## orthorhombic BaSrAl2Si2N6 in Pmc21
DD-RSH-CAM results
calculated band gap by DD-RSH-CAM: 4.48 eV

## BiScO4 in P2/c
DD-RSH-CAM results
calculated band gap by DD-RSH-CAM: 3.49 eV